Calculated properties

When Si2Cl6 on pristine freestanding graphene (coverage 0.77 × 10¹⁴ cm⁻², molecular state) is calculated with r2SCAN+rVV10, the closest nonbonded contact between adsorbate Cl and surface C is 3.46 Å, the maximum change in Si–Si bond length upon adsorption is 0.030 Å and the largest change in d(Si–Cl) from the free to the adsorbed molecule is 0.001 Å.